DFT results

We ran r2SCAN + SOC on silver magnesium titanium selenide (Ag2MgTiSe4) [I-4, No. 82] (remark: The undoped crystal's own electrons and holes change the coefficient by 10 μV/K or more up to 10¹⁸ per cm³ at 900 K, and the second set's often at heavier doping and lower temperature too. Those values hang on the gap, and on giving electrons and holes the same relaxation time. r2SCAN usually makes a gap too narrow. HSE06 gives these bands a gap of 2.02 eV) and found that its relaxation-time-normalized electrical conductivity of the undoped crystal parallel to the a axis at 600 K is 3.3e-05 ×10¹⁸ per Ω m s, its relaxation-time-normalized electrical conductivity of the undoped crystal parallel to the a axis at 900 K is 0.0044 ×10¹⁸ per Ω m s, its intrinsic electrical conductivity in the c direction divided by the relaxation time at 600 K is 1.6e-05 ×10¹⁸ per Ω m s and its intrinsic electrical conductivity in the c direction divided by the relaxation time at 900 K is 0.0019 ×10¹⁸ per Ω m s.